Calculated properties

At the rev-vdW-DF2 level, the reaction CH2CCH* → CH2CC* + H* on Mo(111) shows a r(C···H) of the scissile bond in the transition structure of 1.53 angstrom, a magnitude of the imaginary frequency at the transition state in the rigid-slab approximation of 1001 1/cm, a net adsorbate charge at the transition state from Bader analysis of -1.68 e and a ZPVE correction to the forward barrier height of -0.12 eV.

According to rev-vdW-DF2, the reaction CH3CH(CH3)CH(CH3)CH3* → CH3CH(CH3)C(CH3)CH3* + H* on Ru(10-15) has a r(C···H) of the scissile bond in the transition structure of 1.46 angstrom, a magnitude of the imaginary frequency at the transition state in the rigid-slab approximation of 736 1/cm, a net adsorbate charge at the transition state from Bader analysis of -0.03 e and a ZPVE correction to the forward barrier height of -0.19 eV.

According to rev-vdW-DF2, the reaction (MeCp)* → cyclo[C(CH2)CHCHCHCH]* + H* on Rh(211) has a r(C···H) of the scissile bond in the transition structure of 1.46 angstrom, a magnitude of the imaginary frequency at the transition state in the rigid-slab approximation of 667 1/cm, a net adsorbate charge at the transition state from Bader analysis of -0.14 e and a ZPVE correction to the forward barrier height of -0.14 eV.